harmonic phonons (PBEsol, with r2SCAN's Born charges) gives RbZnIn2P3 (P42/mmc) (element: Rb) a single-axis r.m.s. vibration amplitude of rubidium at 0 K calculated with the PBEsol functional of 0.0782 angstrom and a single-axis r.m.s. vibration amplitude of rubidium at 298 K calculated with the PBEsol functional of 0.300 angstrom.